compound  case  functional  remark  (2-/-) CTL below the CBM [eV]  (2-/-) CTL above the VBM [eV]
O interstitial in amorphous InGaZnO₄  site of a peroxide dumbbell at defect charge 0, one O lying 1.91 and 2.08 Å from two Ga atoms, its partner 2.00 Å from Zn and 2.17 Å from In  HSE06  a learned potential made the glass; not checked against measurements, and a related check on crystals missed; a single hole may be bound too weakly; one site in one model; includes a lasting rearrangement of the glass; a lower form of another sort isn't counted  1.58  0.82